DFT results

[r²SCAN+rVV10] acetylacetone (enol) adsorbed on bare rutile SnO2(110), coverage 0.78 per nm², intact (remark: at best metastable, as a reacted form is lower in r2SCAN+rVV10): min. d(O–Sn), adsorbate O to surface Sn = 2.19 Å, largest change in C-O bond length on adsorption = 0.037 Å, largest change in O-H bond length on adsorption = -0.025 Å, largest change in C-C bond length on adsorption = -0.019 Å